Simulation summary

| Crystal | Space group | Method | 300 K resistivity of 8-nm-wide square nanowires calculated with the r²SCAN functional [μΩ·cm] |
|---|---|---|---|
| Rb3Zn4As4I | P4/mmm, tetragonal | r2SCAN meta-GGA | 35.5 |
| LaZn2Si2 | I4/mmm, tetragonal | r2SCAN meta-GGA | 19.6 |
| Zr5ReOs4 | R-3m, rhombohedral | r2SCAN meta-GGA | 22.7 |
| LiIr2As | Fm-3m | r2SCAN meta-GGA | 67.1 |
| Mg3B2O2 | R-3m, rhombohedral | r2SCAN meta-GGA | 47.2 |
| TaVSi | Pnma, orthorhombic | r2SCAN meta-GGA | 37.1 |
| Pr4Zn3Si5 | P-6m2 | r2SCAN meta-GGA | 65.1 |
| Tb2MgGe2H | P4/mbm, tetragonal | r2SCAN meta-GGA | 42.4 |
| KHg2 | Imma, orthorhombic | r2SCAN meta-GGA | 66.4 |
| KNaTaWO6 | R3m, rhombohedral | r2SCAN meta-GGA | 40.5 |
| Ti4GeN3 | P63/mmc | r2SCAN meta-GGA | 41.7 |
| Sc2H2S | P-3m1, trigonal | r2SCAN meta-GGA | 32.6 |
| LiScPt | Cmcm, orthorhombic | r2SCAN meta-GGA | 55.4 |
| DyCuZnGa2 | I4mm, tetragonal | r2SCAN meta-GGA | 28.0 |
| Ac4AsS3 | I4/mmm, tetragonal | r2SCAN meta-GGA | 35.5 |
| Ti2Nb2C3Cl2 | P-3m1, trigonal | r2SCAN meta-GGA | 67.7 |